First-principles data

compound & symmetry & case & functional & remark & result \\
\hline
Rh3Ru & Imm2 & - & LAK & - & electronic density of states near the Fermi level (within about 0.4 eV) 1.393 states/eV per atom \\
GaAl6 & R-3m & - & DFT-PBE & - & electronic density of states near the Fermi level (within about 0.4 eV) 0.360 states/eV per atom \\
VHfS4 & C2/m & neutral hafnium-on-vanadium antisite (Hf_V), 36-atom cell & PBE+D3(BJ) & - & electronic density of states near the Fermi level (within about 0.4 eV) 0.424 states/eV per atom; spin polarization near the Fermi level 64.81 %; net μ_spin per cell 4.997 Bohr magnetons; largest on-site spin moment 0.936 Bohr magnetons \\
Mo2W2TaN5 & P-6m2 & niobium substituting for tungsten (Nb_W), 1 in 8 & DFT-r2SCAN & doubtful: the cells may differ in a second way, such as a distortion that only some of them made, so their differences needn't come from the stated change & electronic density of states near the Fermi level (within about 0.4 eV) 0.429 states/eV per atom \\
In2Ca & P63/mmc & under -2.4% of biaxial strain in the (0001) plane & DFT-PBEsol & - & electronic density of states near the Fermi level (within about 0.4 eV) 0.171 states/eV per atom \\
NbTaHfC3 & P3m1 & neutral hafnium-on-niobium antisite (Hf_Nb), 24-atom cell & LAK & - & electronic density of states near the Fermi level (within about 0.4 eV) 0.254 states/eV per atom \\
GaLaMg & P31m & - & DFT-PBE & - & electronic density of states near the Fermi level (within about 0.4 eV) 0.529 states/eV per atom \\
GaInAsSb & R3m & cadmium substituting for gallium (Cd_Ga), 1 in 7 & WC & - & electronic density of states near the Fermi level (within about 0.4 eV) 0.134 states/eV per atom \\
MoZrS4 & P-6m2 & neutral molybdenum-on-zirconium antisite (Mo_Zr), 24-atom cell & optB88-vdW & - & electronic density of states near the Fermi level (within about 0.4 eV) 0.324 states/eV per atom \\
chromium(III) selenide & R-3 & neutral chromium vacancy (V_Cr) (site 3 of 3), 30-atom cell & DFT-r2SCAN & - & electronic density of states near the Fermi level (within about 0.4 eV) 0.296 states/eV per atom; spin polarization near the Fermi level 2.81 %; net μ_spin per cell 0.741 Bohr magnetons; largest on-site spin moment 2.998 Bohr magnetons \\
scheelite-type yttrium chromate(V) & - & - & DFT-PBE & - & electronic density of states near the Fermi level (within about 0.4 eV) 0.332 states/eV per atom; spin polarization near the Fermi level 98.53 %; largest on-site spin moment 0.762 Bohr magnetons \\
TiZrSi2 & Pmn21 & gallium substituting for silicon (Ga_Si) (next to 2 Si, 3 Ti and 4 Zr), 1 in 16 & DFT-PBEsol & - & electronic density of states near the Fermi level (within about 0.4 eV) 0.386 states/eV per atom \\